First-principles data

initially bare bixbyite Y2O3(111), after adsorbing 6.2 HF per nm², 1.94 nm² cell by r2SCAN+rVV10 (remark: a rebuilt layer, which a real surface needn't reach) => shift of the vacuum level from the unmodified surface (against the potential deep in the slab) -1.18 eV
fluorinated wurtzite ZnO(0001) (5.6 bridging F/nm²) after substitution of 5.5 O/nm² by 2 F each, 1.08 nm^2 surface supercell by HSE06//r2SCAN+rVV10 (remark: the polar slab has an unscreened field) => shift of the vacuum level from the unmodified surface (against the potential deep in the slab) 1.13 eV
initially clean α-MoO3(010) slab in which 7.0 oxygen atoms per nm² have each been exchanged for 2 F, 1.29 nm^2 surface supercell by rev-vdW-DF2//r2SCAN+rVV10 (remark: a rebuilt layer, which a real surface needn't reach; the slab may be too thin) => shift of the vacuum level from the unmodified surface (against the potential deep in the slab) -1.73 eV
initially clean InP(110) with 4.1 adsorbed HCl molecules per nm², 1.47 nm^2 surface supercell by r2SCAN+rVV10 (remark: this method missed its lab check on level shifts) => shift of the vacuum level from the unmodified surface (against the potential deep in the slab) 1.18 eV